a shorted capacitor of wurtzite ZnO (0001) between Pt(111) electrodes, 8 cation planes thick, fcc Pt strained to fit the film, abrupt single-domain model
functional: LDA on r2SCAN+rVV10 geometries
remark: the same calculation in HSE06 missed its lab check; carriers spilled into the film in r2SCAN+rVV10, so barriers and fields reflect a pinned band edge, not the interface
electron barrier (interface that the polarization points away from): -0.38 eV
electron barrier (interface that the polarization points toward): 0.20 eV
hole barrier (interface that the polarization points away from): 1.14 eV
hole barrier (interface that the polarization points toward): 0.56 eV

Zr5Sb3P (space group #193), DFT-r2SCAN optimised crystal structure
functional: PBEsol + Boltzmann transport with a constant relaxation time
remark: the same calculation in r2SCAN missed its lab check on Hall coefficients for a constant mean free path
ordinary weak-field Hall coefficient at 295 K (negative if electron-like) (field along a): -7.00 ×10⁻¹⁰ m³/C
ordinary weak-field Hall coefficient at 295 K (negative if electron-like) (field along c): -15.7 ×10⁻¹⁰ m³/C
ordinary weak-field Hall coefficient at 295 K (negative if electron-like) (averaged over directions): -9.91 ×10⁻¹⁰ m³/C